The reaction [C4H7O2]* + Ru(EtCp)2 → EtCp* + [C4H7O2]Ru(EtCp)* (Ru(EtCp)2 = bis(ethylcyclopentadienyl)ruthenium) at a full inhibitor layer of butanoic acid (bound by nPrCOOH → C4H7O2* + ½ H2; 5.6 per nm²), less one molecule per cell, on TiN (100), bare (cell footprint 1.78 nm²) was studied in optB88-vdW//r2SCAN+rVV10 (remark: not checked against measurements; a lower path may exist; from a constrained structure, not a true saddle), where its transition-state energy (relative to the separated reactants) equals 4.86 eV and its activation barrier (from the adsorbed state) equals 5.81 eV.

Within r2SCAN+rVV10, the reaction HfCp(NMe2)3 → Hf(C5H5)(NMe2)2* + NMe2* (HfCp(NMe2)3 = (cyclopentadienyl)tris(dimethylamido)hafnium) at a full inhibitor layer of aniline (bound by aniline → C6H6N* + ½ H2; 2.7 per nm²) on bare W(110) (1.48 nm² cell) (remark: not checked against measurements; a structure isn't fully relaxed; from a constrained structure, not a true saddle) is found to have a transition-state energy (relative to the separated reactants) of 3.18 eV, an activation barrier (from the adsorbed state) of 4.15 eV and a shift of the transition-state energy by the inhibitor (inhibited less uninhibited surface, each at its best site) of 6.15 eV.

The reaction O-H* + HfCl4 → O-HfCl3* + HCl at a full inhibitor layer of (dimethylamino)trimethylsilane (bound by SiMe3(NMe2) + H* → SiC3H9* + C2H7N; 2.8 per nm²), less one molecule per cell, on wurtzite CoO(0001) with 5.7 bridging OH per nm² (a model of native cobalt oxide) (cell footprint 1.40 nm²) was studied in rev-vdW-DF2//r2SCAN+rVV10 (remark: not checked against measurements; from a constrained structure, not a true saddle; the products lie above the transition state; this method nearly closes the oxide's gap), where its transition-state energy (relative to the separated reactants) equals -2.13 eV and its shift of the transition-state energy by the inhibitor (inhibited less uninhibited surface, each at its best site) equals -0.07 eV.

The reaction Ta(NMe2)5 → Ta(NMe2)4* + NMe2* (Ta(NMe2)5 = pentakis(dimethylamido)tantalum) at a full inhibitor layer of bis(dimethylamino)dimethylsilane (bound by SiMe2(NMe2)2 → SiC4H12N* + C2H6N*; 1.3 per nm²) on bare c-TaN(100) (distorted) (cell footprint 1.54 nm²) was studied in optB88-vdW//r2SCAN+rVV10 (remark: not checked against measurements; from a constrained structure, not a true saddle; its electronic state is in doubt; the ideal slab's distortion is peculiar to this cell), where its transition-state energy (relative to the separated reactants) equals 0.48 eV, its activation barrier (from the adsorbed state) equals 1.57 eV and its shift of the transition-state energy by the inhibitor (inhibited less uninhibited surface, each at its best site) equals 2.82 eV.

The reaction MoO2Cl2 → MoO2Cl* + Cl* at a full inhibitor layer of aniline (bound by aniline → C6H6N* + ½ H2; 3.3 per nm²) on bare Ru(10-10) (0.92 nm² cell) was studied in optB88-vdW//r2SCAN+rVV10 (remark: not checked against measurements; an unconfirmed saddle; its electronic state is in doubt; r2SCAN+rVV10's magnetism here may be an artefact; the inhibitors move aside, over an unknown barrier), where its transition-state energy (relative to the separated reactants) equals -0.29 eV and its activation barrier (from the adsorbed state) equals 1.09 eV.

Within r2SCAN+rVV10, the reaction O-H* + Cu(dmap)2 → O-Cu(dmap)* + Hdmap (Cu(dmap)2 = bis(1-dimethylamino-2-propoxo)copper) at a full inhibitor layer of (dimethylamino)trimethylsilane (bound by SiMe3(NMe2) + H* → SiC3H9* + C2H7N; 2.8 per nm²) on amorphous SiO2 film surface with an areal OH density of 4.1/nm² (cell footprint 1.45 nm²) (remark: not checked against measurements; one patch of a glass that a learned potential made; the slab has a lower form) is found to have a transition-state energy (relative to the separated reactants) of 1.23 eV, a reaction energy (from the separated reactants to the adsorbed products) of 0.97 eV and a reaction energy (from the separated reactants to the separated products) of 1.60 eV.

Within rev-vdW-DF2//r2SCAN+rVV10, the reaction HfI4 → HfI3* + I* at a full inhibitor layer of butylphosphonic acid (bound by BuPO3H2 → PC4H10O3* + ½ H2; 5.4 per nm²) on bare Cu(111) (1.48 nm² cell) (remark: not checked against measurements; a higher saddle may lie on the way; a surface atom is drawn up, over an unknown barrier; an inhibitor lifts off the surface, over an unknown barrier; an unconfirmed saddle; includes a rearrangement of the surface; the inhibitors move aside, over an unknown barrier) is found to have a transition-state energy (relative to the separated reactants) of -0.04 eV, an activation barrier (from the adsorbed state) of 0.30 eV and a shift of the transition-state energy by the inhibitor (inhibited less uninhibited surface, each at its best site) of 1.93 eV.

Within r2SCAN+rVV10, the reaction O-H* + MoF6 → O-MoF5* + HF (with that O pulled off the surface in the product's settled form) on (0001)-oriented hexagonal La2O3 with a hydroxyl-terminated surface carrying 10.0 OH sites per nm² (cell footprint 1.20 nm²) (remark: this method missed its lab check on barriers; a higher saddle may lie on the way; an unconfirmed saddle; the slab has a lower form; the surface has many forms, and lower ones may exist) is found to have a transition-state energy (relative to the separated reactants) of -1.89 eV.

Within rev-vdW-DF2//r2SCAN+rVV10, the reaction Hf(NMe2)4 → Hf(NMe2)3* + NMe2* (Hf(NMe2)4 = tetrakis(dimethylamido)hafnium) at a full inhibitor layer of aniline (bound by aniline + OH* → C6H6N* + H2O; 4.9 per nm²) on hydroxylated wurtzite ZnO(0001), with 5.6 bridging OH per nm² (1.44 nm² cell) (remark: not checked against measurements; from a constrained structure, not a true saddle; the polar slab has an unscreened field) is found to have a transition-state energy (relative to the separated reactants) of 7.64 eV, an activation barrier (from the adsorbed state) of 8.23 eV and a shift of the transition-state energy by the inhibitor (inhibited less uninhibited surface, each at its best site) of 10.14 eV.

The reaction N-H* + Hf(NMe2)4 → N-Hf(NMe2)3* + HNMe2 (Hf(NMe2)4 = tetrakis(dimethylamido)hafnium) at a full inhibitor layer of 1,2-ethanedithiol (bound by ethanedithiol + NH2* → C2H5S2* + NH3; 3.4 per nm²) on amorphous Si3N4 with 4.3×10¹⁴ cm⁻² NH2 and 4.3×10¹⁴ cm⁻² NH (cell footprint 1.16 nm²) was studied in r2SCAN+rVV10 (remark: not checked against measurements; an unconfirmed saddle; its edge-sharing tetrahedra may be unusually reactive; one patch of a glass that a learned potential made; the reference layer relaxed to a lower form; the slab has a lower form), where its transition-state energy (relative to the separated reactants) equals 1.28 eV, its activation barrier (from the adsorbed state) equals 2.10 eV and its shift of the transition-state energy by the inhibitor (inhibited less uninhibited surface, each at its best site) equals 2.19 eV.

Within optB88-vdW//r2SCAN+rVV10, the reaction [C4H9O3P]H* + MoO2Cl2 → [C4H9O3P]MoO2Cl* + HCl at a full inhibitor layer of butylphosphonic acid (bound by BuPO3H2 + OH* → PC4H10O3* + H2O; 1.4 per nm²), less one molecule per cell, on amorphous WO3 with 4.1 × 10¹⁴ OH/cm² (model of W native oxide) (cell footprint 1.46 nm²) (remark: not checked against measurements; a lower path may exist; from a constrained structure, not a true saddle; one patch of a glass that a learned potential made; the products lie above the transition state) is found to have a transition-state energy (relative to the separated reactants) of -0.22 eV.

Within optB88-vdW//r2SCAN+rVV10, the reaction [C4H9S]* + Ru(tmm)(CO)3 → [C4H9S]Ru(tmm)(CO)2* + CO (Ru(tmm)(CO)3 = tricarbonyl(trimethylenemethane)ruthenium) at a full inhibitor layer of butanethiol (bound by BuSH + OH* → C4H9S* + H2O; 4.1 per nm²) on amorphous MoO3 with 4.1 × 10¹⁴ OH/cm² (model of Mo native oxide) (cell footprint 1.46 nm²) (remark: not checked against measurements; from a constrained structure, not a true saddle; one patch of a glass that a learned potential made) is found to have a transition-state energy (relative to the separated reactants) of 1.35 eV and an activation barrier (from the adsorbed state) of 2.33 eV.

Within optB88-vdW//r2SCAN+rVV10, the reaction MoO2Cl2 → MoO2Cl* + Cl* at a full inhibitor layer of (dimethylamino)trimethylsilane (bound by SiMe3(NMe2) → SiC5H14N* + ½ H2; 2.0 per nm²) on bare (001) surface of tetragonal β-Mo2N-type W2N (cell footprint 1.46 nm²) (remark: not checked against measurements; from a constrained structure, not a true saddle; its electronic state is in doubt; the slab has a lower form) is found to have a transition-state energy (relative to the separated reactants) of -4.43 eV, an activation barrier (from the adsorbed state) of 1.05 eV and a shift of the transition-state energy by the inhibitor (inhibited less uninhibited surface, each at its best site) of 1.16 eV.

Within r2SCAN+rVV10, the reaction O-[C3H9Si]* + ZrCp(NMe2)3 → O-Zr(C5H5)(NMe2)2* + [C3H9Si]NMe2 (ZrCp(NMe2)3 = (cyclopentadienyl)tris(dimethylamido)zirconium) at a full inhibitor layer of (dimethylamino)trimethylsilane (bound by SiMe3(NMe2) + H* → SiC3H9* + C2H7N; 2.5 per nm²) on amorphous HfO2 film surface with an areal OH density of 6.7/nm² (cell footprint 1.19 nm²) (remark: not checked against measurements; a higher saddle may lie on the way; from a constrained structure, not a true saddle; one patch of a glass that a learned potential made) is found to have a transition-state energy (relative to the separated reactants) of 2.04 eV and an activation barrier (from the adsorbed state) of 2.82 eV.

The reaction N-H* + Ru(EtCp)2 → N-Ru(EtCp)* + EtCpH (Ru(EtCp)2 = bis(ethylcyclopentadienyl)ruthenium) at a full inhibitor layer of (dimethylamino)trimethylsilane (bound by SiMe3(NMe2) + H* → SiC3H9* + C2H7N; 2.5 per nm²), less one molecule per cell, on amorphous Si2N2O surface terminated with 1.7 NH2, 3.4 OH and 3.4 NH groups per nm² (cell footprint 1.18 nm²) was studied in optB88-vdW//r2SCAN+rVV10 (remark: not checked against measurements; its edge-sharing tetrahedra may be unusually reactive; one patch of a glass that a learned potential made; the slab has a lower form), where its transition-state energy (relative to the separated reactants) equals 1.73 eV, its activation barrier (from the adsorbed state) equals 2.71 eV, its shift of the transition-state energy by the inhibitor (inhibited less uninhibited surface, each at its best site) equals 0.76 eV, its reaction energy (from the separated reactants to the adsorbed products) equals 1.32 eV and its reaction energy (from the separated reactants to the separated products) equals 2.22 eV.

Within r2SCAN+rVV10, the reaction MoO2Cl2 → MoO2Cl2* (between the inhibitors) at a full inhibitor layer of CF3C2H4SH (bound by CF3C2H4SH → C3H4SF3* + ½ H2; 5.9 per nm²) on bare molybdenum(110) (cell footprint 1.54 nm²) (remark: not checked against measurements; the inhibitors move aside, over an unknown barrier; the top may be a constrained point on the way into the layer) is found to have a transition-state energy (relative to the separated reactants) of 2.65 eV and an activation barrier (from the adsorbed state) of 2.98 eV.

Within r2SCAN+rVV10, the reaction [C2H3O2]* + CoCp2 → C5H5* + [C2H3O2]Co(C5H5)* (CoCp2 = bis(cyclopentadienyl)cobalt) at a full inhibitor layer of acetic acid (bound by AcOH → C2H3O2* + ½ H2; 6.8 per nm²), less one molecule per cell, on bare Co(0001) (1.47 nm² cell) (remark: not checked against measurements; an unconfirmed saddle) is found to have a transition-state energy (relative to the separated reactants) of 0.56 eV.

The reaction MoF6 → MoF4* + F* + F* (in which further bonds part too) on bare tantalum(110) (cell footprint 1.23 nm²) was studied in RPBE//r2SCAN+rVV10 (remark: r2SCAN+rVV10 missed its lab check on barriers; a higher saddle may lie on the way; a lower path may exist; from a constrained structure, not a true saddle; its electronic state is in doubt; other bonds change too; the path was followed in a higher electronic state), where its transition-state energy (relative to the separated reactants) equals -2.18 eV.